crystal  space group  case  functional  remark  ⁹¹Zr Fermi contact term A_iso [MHz]
monoclinic ZrO2  #14  germanium-lanthanum pair (Ge_Zr–La_Zr), charge 0, spin 1/2, about C1 symmetry, nucleus: Zr with 7 O at 2.02 to 2.37 Å, 2.13 Å from the atom with the most spin  DD-PBE0 on HSE06 geometries  a lower, rearranged state exists; the isotropic part is numerically unsure by about 3 MHz; the isotropic part lacks core polarization  12.5